Relaxed structures from a DFT study of O2 adsorbed on Ru(0001) precovered with 2.9 PF3 per nm²

They can include metastable forms and reference structures, such as a clean host or a free molecule. Learned potentials proposed many of the starting structures, and made any amorphous part.

A slab (F9O2P3Ru64), relaxed in rev-vdW-DF2 with the first 32 atoms held:
78
Lattice="10.8425 0 0 -5.4212 9.3898 0 0 0 22.5" pbc="T T F"
Ru 0 1.565 6
Ru 2.711 1.565 6
Ru 5.421 1.565 6
Ru 8.132 1.565 6
Ru -1.355 3.912 6
Ru 1.355 3.912 6
Ru 4.066 3.912 6
Ru 6.777 3.912 6
Ru -2.711 6.26 6
Ru 0 6.26 6
Ru 2.711 6.26 6
Ru 5.421 6.26 6
Ru -4.066 8.607 6
Ru -1.355 8.607 6
Ru 1.355 8.607 6
Ru 4.066 8.607 6
Ru 1.355 0.783 8.138
Ru 4.066 0.783 8.138
Ru 6.777 0.783 8.138
Ru 9.487 0.783 8.138
Ru 0 3.13 8.138
Ru 2.711 3.13 8.138
Ru 5.421 3.13 8.138
Ru 8.132 3.13 8.138
Ru -1.355 5.477 8.138
Ru 1.355 5.477 8.138
Ru 4.066 5.477 8.138
Ru 6.777 5.477 8.138
Ru -2.711 7.825 8.138
Ru 0 7.825 8.138
Ru 2.711 7.825 8.138
Ru 5.421 7.825 8.138
Ru -0.006 1.566 10.244
Ru 2.708 1.568 10.254
Ru 5.439 1.566 10.274
Ru 8.136 1.554 10.279
Ru -1.347 3.908 10.261
Ru 1.366 3.892 10.258
Ru 4.07 3.904 10.27
Ru 6.775 3.926 10.256
Ru -2.71 6.253 10.263
Ru 0 6.268 10.285
Ru 2.712 6.279 10.262
Ru 5.436 6.261 10.27
Ru -4.057 8.598 10.267
Ru -1.352 8.594 10.275
Ru 1.365 8.603 10.255
Ru 4.066 8.598 10.281
Ru 4.038 0.813 12.311
Ru 9.524 0.805 12.314
Ru 2.766 3.101 12.321
Ru 5.413 3.09 12.319
Ru 6.795 5.497 12.324
Ru -2.667 7.789 12.33
Ru 5.399 7.829 12.328
Ru 1.348 0.779 12.422
Ru 6.759 0.859 12.378
Ru -0.004 3.184 12.375
Ru 1.309 5.396 12.355
Ru -1.299 5.487 12.4
Ru 4.053 5.493 12.422
Ru -0.079 7.82 12.393
Ru 2.785 7.808 12.389
Ru 8.09 3.109 12.457
O 1.358 8.619 13.509
O 0.014 4.696 13.751
P 1.36 0.769 14.631
P 4.083 5.519 14.636
P 7.992 3.185 14.667
F 0.05 0.382 15.426
F 1.705 2.092 15.422
F 6.977 2.243 15.429
F 4.406 4.194 15.437
F 7.597 4.537 15.39
F 2.787 5.932 15.433
F 5.1 6.467 15.393
F -3.07 9.197 15.401
F -1.578 2.851 15.532

A slab (F9O2P3Ru64), relaxed in rev-vdW-DF2 with the first 32 atoms held:
78
Lattice="10.8425 0 0 -5.4212 9.3898 0 0 0 22.5" pbc="T T F"
Ru 0 1.565 6
Ru 2.711 1.565 6
Ru 5.421 1.565 6
Ru 8.132 1.565 6
Ru -1.355 3.912 6
Ru 1.355 3.912 6
Ru 4.066 3.912 6
Ru 6.777 3.912 6
Ru -2.711 6.26 6
Ru 0 6.26 6
Ru 2.711 6.26 6
Ru 5.421 6.26 6
Ru -4.066 8.607 6
Ru -1.355 8.607 6
Ru 1.355 8.607 6
Ru 4.066 8.607 6
Ru 1.355 0.783 8.138
Ru 4.066 0.783 8.138
Ru 6.777 0.783 8.138
Ru 9.487 0.783 8.138
Ru 0 3.13 8.138
Ru 2.711 3.13 8.138
Ru 5.421 3.13 8.138
Ru 8.132 3.13 8.138
Ru -1.355 5.477 8.138
Ru 1.355 5.477 8.138
Ru 4.066 5.477 8.138
Ru 6.777 5.477 8.138
Ru -2.711 7.825 8.138
Ru 0 7.825 8.138
Ru 2.711 7.825 8.138
Ru 5.421 7.825 8.138
Ru 2.717 6.267 10.249
Ru 8.146 1.549 10.266
Ru -0.006 1.56 10.262
Ru 2.707 1.564 10.263
Ru 5.434 1.569 10.25
Ru -1.344 3.914 10.254
Ru 1.37 3.911 10.272
Ru 4.066 3.899 10.264
Ru 6.772 3.916 10.256
Ru -2.711 6.253 10.27
Ru 0.004 6.256 10.291
Ru 5.431 6.261 10.269
Ru -4.054 8.61 10.271
Ru -1.363 8.595 10.25
Ru 1.36 8.607 10.276
Ru 4.079 8.598 10.255
Ru 9.48 0.742 12.32
Ru 1.32 0.805 12.317
Ru 6.783 0.808 12.314
Ru 2.733 3.11 12.326
Ru 5.42 3.126 12.317
Ru 6.802 5.483 12.319
Ru -2.712 7.786 12.319
Ru 5.44 7.844 12.32
Ru 4.062 0.769 12.428
Ru 0.044 3.185 12.369
Ru -1.363 5.44 12.399
Ru 4.094 5.456 12.435
Ru 0.048 7.838 12.381
Ru 2.662 7.817 12.371
Ru 8.101 3.097 12.45
Ru 1.309 5.493 12.499
O 1.371 7.14 13.75
O -0.072 4.641 13.752
P 3.954 0.662 14.633
P 4.141 5.531 14.648
P 8.154 3.004 14.662
F -2.629 9.222 15.318
F 9.317 2.212 15.38
F 6.95 2.335 15.438
F 5.308 4.806 15.431
F 4.248 6.925 15.382
F 5.148 0.054 15.461
F 3.77 1.991 15.469
F 8.242 4.327 15.51
F 2.938 4.944 15.478

A slab (F9O2P3Ru64), relaxed in rev-vdW-DF2 with the first 32 atoms held:
78
Lattice="10.8425 0 0 -5.4212 9.3898 0 0 0 22.5" pbc="T T F"
Ru 0 1.565 6
Ru 2.711 1.565 6
Ru 5.421 1.565 6
Ru 8.132 1.565 6
Ru -1.355 3.912 6
Ru 1.355 3.912 6
Ru 4.066 3.912 6
Ru 6.777 3.912 6
Ru -2.711 6.26 6
Ru 0 6.26 6
Ru 2.711 6.26 6
Ru 5.421 6.26 6
Ru -4.066 8.607 6
Ru -1.355 8.607 6
Ru 1.355 8.607 6
Ru 4.066 8.607 6
Ru 1.355 0.783 8.138
Ru 4.066 0.783 8.138
Ru 6.777 0.783 8.138
Ru 9.487 0.783 8.138
Ru 0 3.13 8.138
Ru 2.711 3.13 8.138
Ru 5.421 3.13 8.138
Ru 8.132 3.13 8.138
Ru -1.355 5.477 8.138
Ru 1.355 5.477 8.138
Ru 4.066 5.477 8.138
Ru 6.777 5.477 8.138
Ru -2.711 7.825 8.138
Ru 0 7.825 8.138
Ru 2.711 7.825 8.138
Ru 5.421 7.825 8.138
Ru 0.01 1.562 10.25
Ru 2.708 1.55 10.281
Ru 5.433 1.558 10.266
Ru 8.138 1.559 10.267
Ru -1.339 3.92 10.266
Ru 1.344 3.911 10.281
Ru 4.081 3.912 10.285
Ru 6.772 3.915 10.254
Ru 0.004 6.244 10.263
Ru 5.428 6.248 10.255
Ru -2.7 6.258 10.262
Ru 2.716 6.263 10.266
Ru -4.046 8.605 10.268
Ru -1.363 8.607 10.263
Ru 1.367 8.606 10.263
Ru 4.07 8.604 10.264
Ru 4.081 0.797 12.327
Ru 6.782 0.781 12.326
Ru 9.452 0.756 12.308
Ru 5.418 3.123 12.325
Ru 2.769 3.167 12.309
Ru -1.363 5.497 12.329
Ru 1.381 5.485 12.331
Ru 4.061 5.471 12.322
Ru 6.784 5.479 12.316
Ru -2.694 7.802 12.328
Ru 2.716 7.825 12.325
Ru 1.366 0.822 12.412
Ru 0.043 3.116 12.413
Ru 8.124 3.14 12.415
Ru 0.004 7.827 12.438
Ru 5.425 7.806 12.417
O 1.115 1.384 14.273
O 0.455 2.641 14.271
P 8.051 3.176 14.631
P 5.429 7.709 14.632
P 0.065 7.865 14.646
F 8.526 1.916 15.45
F 6.66 3.378 15.36
F -1.984 4.274 15.427
F 4.951 6.38 15.35
F -4.062 7.891 15.428
F 1.284 8.55 15.388
F 0.074 6.509 15.456
F -1.088 8.583 15.452
F 4.547 8.715 15.462

A slab (F9O2P3Ru64), relaxed in rev-vdW-DF2 with the first 32 atoms held:
78
Lattice="10.8425 0 0 -5.4212 9.3898 0 0 0 22.5" pbc="T T F"
Ru 0 1.565 6
Ru 2.711 1.565 6
Ru 5.421 1.565 6
Ru 8.132 1.565 6
Ru -1.355 3.912 6
Ru 1.355 3.912 6
Ru 4.066 3.912 6
Ru 6.777 3.912 6
Ru -2.711 6.26 6
Ru 0 6.26 6
Ru 2.711 6.26 6
Ru 5.421 6.26 6
Ru -4.066 8.607 6
Ru -1.355 8.607 6
Ru 1.355 8.607 6
Ru 4.066 8.607 6
Ru 1.355 0.783 8.138
Ru 4.066 0.783 8.138
Ru 6.777 0.783 8.138
Ru 9.487 0.783 8.138
Ru 0 3.13 8.138
Ru 2.711 3.13 8.138
Ru 5.421 3.13 8.138
Ru 8.132 3.13 8.138
Ru -1.355 5.477 8.138
Ru 1.355 5.477 8.138
Ru 4.066 5.477 8.138
Ru 6.777 5.477 8.138
Ru -2.711 7.825 8.138
Ru 0 7.825 8.138
Ru 2.711 7.825 8.138
Ru 5.421 7.825 8.138
Ru 0.001 1.568 10.258
Ru 2.725 1.563 10.283
Ru 5.427 1.565 10.252
Ru 8.131 1.554 10.285
Ru -1.336 3.915 10.276
Ru 1.365 3.912 10.253
Ru 4.083 3.897 10.272
Ru 6.76 3.917 10.256
Ru 0.015 6.234 10.255
Ru -2.703 6.257 10.28
Ru 2.7 6.266 10.258
Ru 5.431 6.257 10.256
Ru -4.068 8.598 10.275
Ru -1.364 8.616 10.255
Ru 1.374 8.61 10.279
Ru 4.076 8.597 10.261
Ru 2.649 3.155 12.31
Ru 1.345 5.45 12.315
Ru -1.371 5.512 12.318
Ru 6.785 5.452 12.318
Ru -2.704 7.823 12.321
Ru 5.421 7.821 12.319
Ru 2.726 7.872 12.324
Ru 4.013 0.736 12.374
Ru 6.813 0.732 12.382
Ru 1.396 0.759 12.449
Ru 9.45 0.823 12.394
Ru -0.027 3.111 12.399
Ru 5.442 3.197 12.379
Ru 8.206 3.152 12.371
Ru 4.073 5.467 12.442
Ru 0 7.771 12.439
O 5.414 1.575 13.517
O -1.371 2.378 13.733
P 4.126 5.494 14.65
P 0.09 7.662 14.644
P 1.472 0.631 14.661
F -3.459 8.67 15.329
F 2.423 1.616 15.45
F 5.184 4.603 15.416
F -0.525 6.416 15.399
F 4.414 6.846 15.418
F 1.497 7.668 15.371
F 0.187 0.825 15.545
F 2.856 5.043 15.475
F -0.579 8.788 15.52

A slab (F9O2P3Ru64), relaxed in rev-vdW-DF2 with the first 32 atoms held:
78
Lattice="10.8425 0 0 -5.4212 9.3898 0 0 0 22.5" pbc="T T F"
Ru 0 1.565 6
Ru 2.711 1.565 6
Ru 5.421 1.565 6
Ru 8.132 1.565 6
Ru -1.355 3.912 6
Ru 1.355 3.912 6
Ru 4.066 3.912 6
Ru 6.777 3.912 6
Ru -2.711 6.26 6
Ru 0 6.26 6
Ru 2.711 6.26 6
Ru 5.421 6.26 6
Ru -4.066 8.607 6
Ru -1.355 8.607 6
Ru 1.355 8.607 6
Ru 4.066 8.607 6
Ru 1.355 0.783 8.138
Ru 4.066 0.783 8.138
Ru 6.777 0.783 8.138
Ru 9.487 0.783 8.138
Ru 0 3.13 8.138
Ru 2.711 3.13 8.138
Ru 5.421 3.13 8.138
Ru 8.132 3.13 8.138
Ru -1.355 5.477 8.138
Ru 1.355 5.477 8.138
Ru 4.066 5.477 8.138
Ru 6.777 5.477 8.138
Ru -2.711 7.825 8.138
Ru 0 7.825 8.138
Ru 2.711 7.825 8.138
Ru 5.421 7.825 8.138
Ru 0.001 1.559 10.279
Ru 2.71 1.571 10.258
Ru 5.433 1.558 10.277
Ru 8.14 1.56 10.251
Ru -1.354 3.922 10.259
Ru 1.365 3.904 10.264
Ru 4.064 3.912 10.259
Ru 6.79 3.906 10.275
Ru -2.699 6.261 10.267
Ru -0.003 6.261 10.27
Ru 2.721 6.26 10.264
Ru 5.415 6.256 10.258
Ru -4.052 8.601 10.259
Ru -1.348 8.598 10.268
Ru 1.349 8.602 10.261
Ru 4.072 8.608 10.279
Ru 1.349 0.769 12.32
Ru 0.021 3.133 12.319
Ru 2.711 3.135 12.32
Ru 5.381 3.151 12.316
Ru -1.362 5.478 12.322
Ru 4.063 5.481 12.322
Ru -2.706 7.821 12.329
Ru -0.002 7.836 12.324
Ru 2.719 7.806 12.322
Ru 5.427 7.832 12.322
Ru 4.049 0.786 12.44
Ru 6.798 0.805 12.37
Ru 9.516 0.766 12.384
Ru 8.123 3.098 12.367
Ru 1.352 5.48 12.44
Ru 6.768 5.487 12.433
O 7.632 1.866 13.987
O 8.919 1.131 14.209
P 3.901 0.75 14.646
P 1.346 5.448 14.646
P 6.796 5.482 14.643
F 2.71 1.51 15.364
F 0.567 4.306 15.411
F 6.04 4.339 15.427
F 2.712 5.327 15.438
F -2.67 5.392 15.415
F 6.199 6.711 15.438
F -1.691 8.756 15.396
F 5.069 1.325 15.531
F 0.755 6.674 15.45

A slab (F9O2P3Ru64), relaxed in rev-vdW-DF2 with the first 32 atoms held:
78
Lattice="10.8425 0 0 -5.4212 9.3898 0 0 0 22.5" pbc="T T F"
Ru 0 1.565 6
Ru 2.711 1.565 6
Ru 5.421 1.565 6
Ru 8.132 1.565 6
Ru -1.355 3.912 6
Ru 1.355 3.912 6
Ru 4.066 3.912 6
Ru 6.777 3.912 6
Ru -2.711 6.26 6
Ru 0 6.26 6
Ru 2.711 6.26 6
Ru 5.421 6.26 6
Ru -4.066 8.607 6
Ru -1.355 8.607 6
Ru 1.355 8.607 6
Ru 4.066 8.607 6
Ru 1.355 0.783 8.138
Ru 4.066 0.783 8.138
Ru 6.777 0.783 8.138
Ru 9.487 0.783 8.138
Ru 0 3.13 8.138
Ru 2.711 3.13 8.138
Ru 5.421 3.13 8.138
Ru 8.132 3.13 8.138
Ru -1.355 5.477 8.138
Ru 1.355 5.477 8.138
Ru 4.066 5.477 8.138
Ru 6.777 5.477 8.138
Ru -2.711 7.825 8.138
Ru 0 7.825 8.138
Ru 2.711 7.825 8.138
Ru 5.421 7.825 8.138
Ru 0.009 1.562 10.268
Ru 2.709 1.566 10.261
Ru 5.436 1.563 10.263
Ru 8.126 1.56 10.265
Ru -1.344 3.906 10.254
Ru 1.362 3.906 10.268
Ru 4.068 3.906 10.264
Ru 6.782 3.906 10.276
Ru -2.703 6.258 10.276
Ru 0.001 6.267 10.265
Ru 2.725 6.263 10.261
Ru 5.425 6.258 10.28
Ru -4.06 8.609 10.264
Ru -1.346 8.595 10.263
Ru 1.36 8.604 10.256
Ru 4.071 8.594 10.261
Ru 1.354 0.784 12.326
Ru 6.771 0.771 12.322
Ru 0.045 3.105 12.322
Ru 2.708 3.131 12.326
Ru 5.396 3.13 12.325
Ru 4.081 5.468 12.325
Ru -2.723 7.846 12.324
Ru 0.007 7.836 12.322
Ru 2.711 7.826 12.323
Ru 5.437 7.816 12.325
Ru 4.062 0.784 12.437
Ru 9.486 0.772 12.419
Ru 8.123 3.158 12.366
Ru -1.384 5.471 12.366
Ru 1.363 5.485 12.419
Ru 6.784 5.472 12.367
O -2.696 4.685 13.858
P 9.458 0.723 14.631
P 3.98 0.812 14.645
P 1.38 5.554 14.631
O -2.659 4.659 15.181
F 8.081 0.711 15.404
F 2.806 1.585 15.376
F -0.691 1.88 15.444
F 2.762 5.519 15.399
F 0.761 6.798 15.386
F -1.568 8.844 15.441
F 4.705 8.895 15.389
F 5.174 1.432 15.469
F 0.656 4.423 15.452
